First-principles data

With r²SCAN+U+rVV10, we obtain for trigonal SnTiFeO6 [P-31c] a maximum local magnetic moment of 4.06 μ_B, a magnetisation μ_0M of 0.12 T, an absolute DOS spin polarization at E_F of 100 % and an E(lowest non-FM order) − E(FM) of -17 meV per magnetic atom.
Calculations on cubic CoMg [Fd-3m] with r²SCAN yield a maximum local magnetic moment of 1.99 μ_B, a magnetisation μ_0M of 0.61 T, an absolute DOS spin polarization at E_F of 51 % and an E(lowest non-FM order) − E(FM) of 63 meV per magnetic atom.
Calculations on tetragonal Co8LaCa7N8 [I-4m2] with r²SCAN yield a maximum local magnetic moment of 1.38 μ_B, a magnetisation μ_0M of 0.00 T and an absolute DOS spin polarization at E_F of 0.00 %.
With r²SCAN+rVV10, we obtain for orthorhombic SnCrAuTe5 [Cmmm] a maximum local magnetic moment of 3.71 μ_B, a magnetisation μ_0M of 0.00 T, an absolute DOS spin polarization at E_F of 0.00 % and an E(lowest non-FM order) − E(FM) of -12 meV per magnetic atom.
Calculations on monoclinic ZrRhMnO5 [P21/c] with r²SCAN+U yield a maximum local magnetic moment of 3.49 μ_B, a magnetisation μ_0M of 0.00 T and an E(lowest non-FM order) − E(FM) of -1 meV per magnetic atom.
Calculations on trigonal PdFe6 [P-3m1] with r²SCAN yield a maximum local magnetic moment of 3.06 μ_B, a magnetisation μ_0M of 2.31 T, an absolute DOS spin polarization at E_F of 67 % and an E(lowest non-FM order) − E(FM) of 4 meV per magnetic atom.
Calculations on Ba(O2)Cl [P-4m2] with r²SCAN (remark: the magnetic order is undecided) yield a maximum local magnetic moment of 0.32 μ_B, a magnetisation μ_0M of 0.13 T and an E(lowest non-FM order) − E(FM) of 0.0 meV per magnetic atom.
With r²SCAN, we obtain for monoclinic RuSi2O6 [P21] a maximum local magnetic moment of 1.05 μ_B, a magnetisation μ_0M of 0.00 T and an absolute DOS spin polarization at E_F of 0.00 %.
With r²SCAN, we obtain for hexagonal MnHfB4 [P6/mmm] a maximum local magnetic moment of 2.88 μ_B, a magnetisation μ_0M of 0.00 T, an absolute DOS spin polarization at E_F of 0.00 % and an E(lowest non-FM order) − E(FM) of -7 meV per magnetic atom.
Calculations on triclinic WAl2O5 [P-1] with r²SCAN yield a maximum local magnetic moment of 0.14 μ_B, a magnetisation μ_0M of 0.00 T and an E(lowest non-FM order) − E(FM) of 8 meV per magnetic atom.
With rev-vdW-DF2, we obtain for triclinic Nb2CuBr2F12 [P-1] a maximum local magnetic moment of 0.56 μ_B, a magnetisation μ_0M of 0.00 T and an E(lowest non-FM order) − E(FM) of -21 meV per magnetic atom.
Calculations on cubic Ni7Fe [Fm-3m] with r²SCAN yield a maximum local magnetic moment of 3.13 μ_B, a magnetisation μ_0M of 1.09 T, an absolute DOS spin polarization at E_F of 67 % and an E(lowest non-FM order) − E(FM) of 61 meV per magnetic atom.